With r2SCAN+rVV10, we obtain for (Y, Ta):ZrO2, antipolar orthorhombic Pbca, Y/(all cations) = 6.25%, Ta/(all cations) = 6.25% (coherent with the (001) plane of the polar phase at 0% biaxial strain, in its own most stable orientation, one SQS supercell (Zr28Y2Ta2O64)) an effective coordination number (ECN) of O of 3.4 and a mean bond length around O of 2.143 Å.
Calculations on Ti-substituted Pca2₁ Hf0.5Zr0.5O2, 6.25% of cation sites ((111)-oriented film at +2% biaxial strain, single Hf15Zr15Ti2O64 special quasirandom structure) with r2SCAN+rVV10 yield an effective coordination number (ECN) of O of 3.3 and a mean bond length around O of 2.129 Å.
With r2SCAN+rVV10, we obtain for t-phase Hf0.5Zr0.5O2 (P42/nmc) with 3.12% Zn (cation-site basis) and 1.56% compensating O vacancies (O-site basis) (coherent with the (111) plane of the polar phase at -2% biaxial strain, in its own most stable orientation, one SQS supercell (Zr16Hf15ZnO63)) (remark: the tetragonal cell is distorted, and is tetragonal only on average) an effective coordination number (ECN) of O of 3.3 and a mean bond length around O of 2.129 Å.
With r2SCAN+rVV10, we obtain for centrosymmetric orthorhombic (Pbcn) Hf0.5Zr0.5O2 with Cd dopants on 3.12% of the metal sites and dopant-compensating vacancies on 1.56% of the O sites (no applied stress, one SQS realization with cell contents Zr16Hf15CdO63) an effective coordination number (ECN) of O of 2.9 and a mean bond length around O of 2.088 Å.
With r2SCAN+rVV10, we obtain for t-phase Hf0.5Zr0.5O2 (P42/nmc) with 6.25% Sc (cation-site basis) and 1.56% compensating O vacancies (O-site basis) (coherent with the (001) plane of the polar phase at -2% biaxial strain, in its own most stable orientation, one SQS supercell (Hf15Zr15Sc2O63)) an effective coordination number (ECN) of O of 3.5 and a mean bond length around O of 2.142 Å.
Calculations on (La, Nb):ZrO2, antipolar orthorhombic Pbca, La/(all cations) = 12.5%, Nb/(all cations) = 12.5% (no applied stress, one SQS realization with cell contents Zr24La4Nb4O64) with r2SCAN+rVV10 yield an effective coordination number (ECN) of O of 3.2 and a mean bond length around O of 2.145 Å.
Calculations on Gd/F co-substituted tetragonal Hf0.5Zr0.5O2 of space group P42/nmc, with Gd on 6.25% of cation sites and F on 3.12% of anion sites (no applied stress, one SQS realization with cell contents Hf15Zr15Gd2O62F2) with r2SCAN+rVV10 yield an effective coordination number (ECN) of O of 3.3, a mean bond length around O of 2.151 Å, an effective coordination number (ECN) of F of 2.6 and a mean bond length around F of 2.192 Å.
With r2SCAN+rVV10, we obtain for monoclinic Hf0.5Zr0.5O2 (P21/c) alloyed with Ce at 12.5% of the metal sites (coherent with the (111) plane of the polar phase at +2% biaxial strain, in its own most stable orientation, one SQS supercell (Hf14Zr14Ce4O64)) an effective coordination number (ECN) of O of 3.3 and a mean bond length around O of 2.147 Å.
With r2SCAN+rVV10, we obtain for polar orthorhombic (Pca21) Hf0.5Zr0.5O2 with Sr on 6.25% of the cation sites and compensating vacancies on 3.12% of the O sites ((111) film at -2% biaxial strain, one quasi-random Hf15Zr15Sr2O62 cell) an effective coordination number (ECN) of O of 3.3 and a mean bond length around O of 2.121 Å.
With r2SCAN+rVV10, we obtain for layered hexagonal (held flat) Zn0.67Mg0.33O with Be on 16.7% of the cation sites (stress-free, one quasi-random Zn24Mg16Be8O48 cell) an effective coordination number (ECN) of O of 3.4 and a mean bond length around O of 1.883 Å.
Calculations on La-doped monoclinic Hf0.5Zr0.5O2 (P21/c) with La on 6.25% of cation sites and charge-compensating vacancies on 1.56% of O sites (coherent with the (111) plane of the polar phase at +3% biaxial strain, in its own most stable orientation, one SQS supercell (Hf15Zr15La2O63)) with r2SCAN+rVV10 yield an effective coordination number (ECN) of O of 3.3 and a mean bond length around O of 2.140 Å.
With r2SCAN+rVV10, we obtain for Ce-substituted Pca2₁ Hf0.5Zr0.5O2, 9.38% of cation sites (no applied stress, one SQS realization with cell contents Zr15Hf14Ce3O64) an effective coordination number (ECN) of O of 3.4 and a mean bond length around O of 2.150 Å.
Calculations on t-phase Hf0.5Zr0.5O2 (P42/nmc) with 3.12% Mg (cation-site basis) and 1.56% compensating O vacancies (O-site basis) (coherent with the (001) plane of the polar phase at -2% biaxial strain, in its own most stable orientation, one SQS supercell (Zr16Hf15MgO63)) with r2SCAN+rVV10 yield an effective coordination number (ECN) of O of 3.3 and a mean bond length around O of 2.136 Å.
Calculations on tetragonal (P42/nmc) Hf0.5Zr0.5O2 with Ti on 12.5% of the cation sites (clamped to the polar phase's (001) plane at +2% biaxial strain, in its own lowest orientation, one quasi-random Hf14Zr14Ti4O64 cell) with r2SCAN+rVV10 (remark: the tetragonal cell is distorted, and is tetragonal only on average) yield an effective coordination number (ECN) of O of 3.0 and a mean bond length around O of 2.093 Å.
With r2SCAN+rVV10, we obtain for P21/c monoclinic HfO2 with 6.25% Al and 3.12% Ti cation-site substitution and 1.56% compensating O-site vacancies (no applied stress, one SQS realization with cell contents Hf29Al2TiO63) an effective coordination number (ECN) of O of 3.3 and a mean bond length around O of 2.098 Å.
With r2SCAN+rVV10, we obtain for tetragonal (P42/nmc) HfO2 with Sc on 6.25% of the cation sites and Ta on 6.25% of the cation sites (stress-free, one quasi-random Hf28Sc2Ta2O64 cell) an effective coordination number (ECN) of O of 3.2 and a mean bond length around O of 2.122 Å.
With r2SCAN+rVV10, we obtain for t-phase Hf0.5Zr0.5O2 (P42/nmc) with 6.25% Ca (cation-site basis) and 3.12% compensating O vacancies (O-site basis) (coherent with the (111) plane of the polar phase at 0% biaxial strain, in its own most stable orientation, one SQS supercell (Hf15Zr15Ca2O62)) (remark: the tetragonal cell is distorted, and is tetragonal only on average) an effective coordination number (ECN) of O of 3.4 and a mean bond length around O of 2.150 Å.
Calculations on polar orthorhombic ZrO2 whose cation sites are 6.25% La and 6.25% Gd, with 3.12% of the O sites vacant to compensate (no applied stress, one SQS realization with cell contents Zr28La2Gd2O62) with r2SCAN+rVV10 (remark: the polar phase is strongly distorted) yield an effective coordination number (ECN) of O of 3.3 and a mean bond length around O of 2.155 Å.
With r2SCAN+rVV10, we obtain for Ga-doped monoclinic Hf0.5Zr0.5O2 (P21/c) with Ga on 6.25% of cation sites and charge-compensating vacancies on 1.56% of O sites (coherent with the (001) plane of the polar phase at +1% biaxial strain, in its own most stable orientation, one SQS supercell (Hf15Zr15Ga2O63)) an effective coordination number (ECN) of O of 3.4 and a mean bond length around O of 2.114 Å.
With r2SCAN+rVV10, we obtain for P21/c monoclinic HfO2 with 3.12% Al and 3.12% Gd cation-site substitution and 1.56% compensating O-site vacancies (no applied stress, one SQS realization with cell contents Hf30AlGdO63) an effective coordination number (ECN) of O of 3.4 and a mean bond length around O of 2.119 Å.
Calculations on the antipolar Pbca phase of Hf0.5Zr0.5O2 with 3.12% Si substitution on the cation sublattice (no applied stress, one SQS realization with cell contents Zr16Hf15SiO64) with r2SCAN+rVV10 yield an effective coordination number (ECN) of O of 3.3 and a mean bond length around O of 2.116 Å.
Calculations on calcium-doped Hf0.5Zr0.5O2 in the polar Pca2_1 phase, Ca on 3.12% of cation sites with compensating V_O on 1.56% of O sites ((111)-oriented film at -1% biaxial strain, single Zr16Hf15CaO63 special quasirandom structure) with r2SCAN+rVV10 yield an effective coordination number (ECN) of O of 3.4 and a mean bond length around O of 2.131 Å.
Calculations on rs-GaN doped with 8.33 cation% Mg and 8.33 anion% O (no applied stress, one SQS realization with cell contents Ga44Mg4N44O4) with r2SCAN+rVV10 yield an effective coordination number (ECN) of O of 5.9 and a mean bond length around O of 2.141 Å.
With r2SCAN+rVV10, we obtain for Ge-substituted Pca2₁ Hf0.5Zr0.5O2, 6.25% of cation sites (coherent with the (001) plane of the polar phase at 0% biaxial strain, in its own most stable orientation, one SQS supercell (Hf15Zr15Ge2O64)) an effective coordination number (ECN) of O of 3.2 and a mean bond length around O of 2.110 Å.
With r2SCAN+rVV10, we obtain for antipolar orthorhombic (Pbca) Hf0.5Zr0.5O2 with Te on 6.25% of the cation sites (stress-free, one quasi-random Hf15Zr15Te2O64 cell) an effective coordination number (ECN) of O of 3.4 and a mean bond length around O of 2.140 Å.
With r2SCAN+rVV10, we obtain for (Ga, Nb):ZrO2, antipolar orthorhombic Pbca, Ga/(all cations) = 12.5%, Nb/(all cations) = 12.5% (no applied stress, one SQS realization with cell contents Zr24Ga4Nb4O64) an effective coordination number (ECN) of O of 3.3 and a mean bond length around O of 2.112 Å.
With r2SCAN+rVV10, we obtain for P21/c ZrO2 with 6.25% of the cations replaced by Y and 6.25% by Nb (coherent with the (001) plane of the polar phase at 0% biaxial strain, in its own most stable orientation, one SQS supercell (Zr28Y2Nb2O64)) an effective coordination number (ECN) of O of 3.4 and a mean bond length around O of 2.138 Å.
With r2SCAN+rVV10, we obtain for Zn/W co-substituted Pca2₁ ZrO2 (Zn on 3.12% of cation sites, W on 3.12% of cation sites) (no applied stress, one SQS realization with cell contents Zr30ZnWO64) an effective coordination number (ECN) of O of 3.3 and a mean bond length around O of 2.132 Å.
With r2SCAN+rVV10, we obtain for Sn-substituted Hf0.5Zr0.5O2 with the tetragonal P42/nmc structure and an Sn cation fraction of 6.25% (coherent with the (001) plane of the polar phase at -2% biaxial strain, in its own most stable orientation, one SQS supercell (Hf15Zr15Sn2O64)) (remark: the tetragonal cell is distorted, and is tetragonal only on average) an effective coordination number (ECN) of O of 3.2 and a mean bond length around O of 2.123 Å.
With r2SCAN+rVV10, we obtain for t-phase Hf0.5Zr0.5O2 (P42/nmc) with 3.12% Ba (cation-site basis) and 1.56% compensating O vacancies (O-site basis) (coherent with the (001) plane of the polar phase at -2% biaxial strain, in its own most stable orientation, one SQS supercell (Zr16Hf15BaO63)) (remark: the tetragonal cell is distorted, and is tetragonal only on average) an effective coordination number (ECN) of O of 3.4 and a mean bond length around O of 2.137 Å.
With r2SCAN+rVV10, we obtain for t-phase Hf0.5Zr0.5O2 (P42/nmc) with 6.25% Zn (cation-site basis) and 3.12% compensating O vacancies (O-site basis) (no applied stress, one SQS realization with cell contents Hf15Zr15Zn2O62) an effective coordination number (ECN) of O of 3.4 and a mean bond length around O of 2.138 Å.
Calculations on tetragonal (P42/nmc) Hf0.5Zr0.5O2 with Sc on 6.25% of the cation sites and F on 3.12% of the anion sites (stress-free, one quasi-random Hf15Zr15Sc2O62F2 cell) with r2SCAN+rVV10 yield an effective coordination number (ECN) of O of 3.3, a mean bond length around O of 2.141 Å, an effective coordination number (ECN) of F of 2.4 and a mean bond length around F of 2.165 Å.